Calculated properties

formula; symmetry; system; functional; shortest distance from Hf to its first shell of neighbours [Å]; longest distance from Hf to its first shell of neighbours [Å]
Sr3HfTi2O9; P4/mmm; +4.5% shear strain between [100] and [001]; PBE; 2.014; 2.110
monoclinic HfWTi₂Si₄; Pm; -; PBEsol; 2.605; 2.781
monoclinic Li₆Hf₂O₇; C2/c; -; PBE; 2.032; 2.153
monoclinic HfSi₃O₈; C2; -; PBE; 1.936; 1.943
monoclinic Hf₂WTiO₈; C2/m; -; PBE; 2.069; 2.110
monoclinic ordered Hf₀.₅Zr₀.₅Si; P2₁/c; -; PBEsol; 2.701; 2.886